Calculated properties

At the RPBE//rev-vdW-DF2 level, an adlayer of acac on Al/Ni-terminated NiAl(110) (1.64 nm² cell, acac: acetylacetonate) (remark: not checked against measurements) shows a mean formation energy per adsorbate at 0.6 per nm², referenced to CH4(g), H2O(g) and H2(g) of 6.69 eV, a mean formation energy per adsorbate at 1.2 per nm², referenced to CH4(g), H2O(g) and H2(g) of 5.90 eV, a mean formation energy per adsorbate at 1.8 per nm², referenced to CH4(g), H2O(g) and H2(g) of 5.97 eV, a mean formation energy per adsorbate at 2.4 per nm², referenced to CH4(g), H2O(g) and H2(g) of 5.98 eV, a mean formation energy per adsorbate at 3.0 per nm², referenced to CH4(g), H2O(g) and H2(g) of 6.23 eV and a mean formation energy per adsorbate at 3.7 per nm², referenced to CH4(g), H2O(g) and H2(g) of 6.79 eV.
According to r2SCAN+rVV10//rev-vdW-DF2, CN/IrSi(011), Si-terminated (axes b < a < c) (surface cell area 1.57 nm²) (remark: not checked against measurements; the surface itself rearranges; at best metastable in rev-vdW-DF2; may be far too high, as forms that rebuild the surface were set aside) has a mean formation energy per adsorbate at 13.3 per nm², referenced to CH4(g), NH3(g) and H2(g) of 3.67 eV.
According to rev-vdW-DF2, an adlayer of Cp on Ru(10-11) (0.93 nm² cell) (remark: not checked against measurements) has a ΔE_f per adsorbate at 1.1 nm^-2 vs. CH4(g) and H2(g), mean of 3.27 eV, a ΔE_f per adsorbate at 2.2 nm^-2 vs. CH4(g) and H2(g), mean of 3.42 eV and a ΔE_f per adsorbate at 3.2 nm^-2 vs. CH4(g) and H2(g), mean of 3.64 eV.
At the rev-vdW-DF2 level, an adlayer of atomic Al on Al-terminated Ni2Al3(10-11) (1.21 nm² cell) (remark: not checked against measurements) shows an E_f per adsorbate at 0.8 nm⁻² (average, referenced to bulk Al) of -0.08 eV, an E_f per adsorbate at 2.5 nm⁻² (average, referenced to bulk Al) of -0.16 eV and an E_f per adsorbate at 4.1 nm⁻² (average, referenced to bulk Al) of -0.11 eV.
According to rev-vdW-DF2, N adlayer on the mixed Al/Rh-terminated RhAl(110) surface (surface cell area 1.01 nm²) (remark: not checked against measurements; the surface itself rearranges) has an adlayer formation energy per adsorbate at 5.9/nm², with gas-phase N2 as the reference state of 0.19 eV, an adlayer formation energy per adsorbate at 7.9/nm², with gas-phase N2 as the reference state of 0.28 eV, an adlayer formation energy per adsorbate at 9.9/nm², with gas-phase N2 as the reference state of 0.32 eV and an adlayer formation energy per adsorbate at 11.9/nm², with gas-phase N2 as the reference state of 0.38 eV.
According to r2SCAN+rVV10//rev-vdW-DF2, Sc-covered Al3Sc(111) surface with Al/Sc termination (atomic Sc adlayer) (surface cell area 1.16 nm²) (remark: not checked against measurements; at best metastable in rev-vdW-DF2; lies above a mixture of thinner and denser layers in rev-vdW-DF2; the program warned about an electronic state) has an E_f per adsorbate at 12.1 nm⁻² (average, referenced to bulk Sc) of 0.18 eV.
According to rev-vdW-DF2, an adlayer of OH on Si-terminated TiSi2(111) in the C54 phase (surface cell area 1.36 nm²) (remark: not checked against measurements; the surface itself rearranges; at best metastable in rev-vdW-DF2; may be far too high, as forms that rebuild the surface were set aside) has a ΔE_f per adsorbate at 15.4 nm^-2 vs. H2O(g) and H2(g), mean of -1.07 eV and a ΔE_f per adsorbate at 17.6 nm^-2 vs. H2O(g) and H2(g), mean of -1.00 eV.
At the optB88-vdW//rev-vdW-DF2 level, an adlayer of EtCp on Ni-terminated δ-Ni2Si(100) (axes b < a < c) (surface cell area 1.57 nm²) (remark: not checked against measurements; lies above a mixture of thinner and denser layers in rev-vdW-DF2) shows a ΔE_f per adsorbate at 3.2 nm^-2 vs. CH4(g) and H2(g), mean of 6.10 eV.
At the rev-vdW-DF2 level, the CHC adlayer on the Si-terminated Mo3Si(110) surface (surface cell area 1.35 nm²) (remark: not checked against measurements) shows a ΔE_f per adsorbate at 0.7 nm^-2 vs. CH4(g) and H2(g), mean of 2.81 eV, a ΔE_f per adsorbate at 3.0 nm^-2 vs. CH4(g) and H2(g), mean of 2.83 eV, a ΔE_f per adsorbate at 4.4 nm^-2 vs. CH4(g) and H2(g), mean of 2.84 eV and a ΔE_f per adsorbate at 5.9 nm^-2 vs. CH4(g) and H2(g), mean of 2.86 eV.
According to RPBE//rev-vdW-DF2, an adlayer of RhCp on Si-terminated MnP-type RhSi(011) (axes b < a < c) (1.58 nm² cell) (remark: not checked against measurements; the surface itself rearranges) has a ΔE_f per adsorbate at 4.4 nm^-2 vs. Rh(s), CH4(g), H2(g), mean of 6.72 eV.
According to rev-vdW-DF2, an adlayer of atomic O on Al-terminated Al3Ti(110) (1.4 nm² cell) (remark: not checked against measurements; lies above a mixture of thinner and denser layers in rev-vdW-DF2) has an adlayer formation energy per adsorbate at 2.1/nm², with gas-phase O2 as the reference state of -4.32 eV, an adlayer formation energy per adsorbate at 4.3/nm², with gas-phase O2 as the reference state of -4.21 eV and an adlayer formation energy per adsorbate at 6.4/nm², with gas-phase O2 as the reference state of -4.19 eV.
According to RPBE//rev-vdW-DF2, CH-covered Mo(111) (surface cell area 1.2 nm²) (remark: the surface itself rearranges) has a ΔE_f per adsorbate at 13.3 nm^-2 vs. CH4(g) and H2(g), mean of 1.64 eV.